Formula & Symmetry & Case & Method & Mean atomic volume [Å³ per atom] \\
\hline
monoclinic BaSrScTaO6 & Cm & - & MACE-MPA-0+D3(BJ) (machine-learned potential) & 13.7 \\
tetragonal CuPt4 & I4/m & -0.8% biaxial strain in the (001) plane & r²SCAN & 14.6 \\